Simulation summary

Q: What does GFN1-xTB (tight binding) give for B2NP in R3m (+0.75% biaxial strain in the (0001) plane)?
A: The energy relative to the unstrained cell is 1.427 meV/atom and the mean in-plane stress, positive in tension is 3.363 GPa.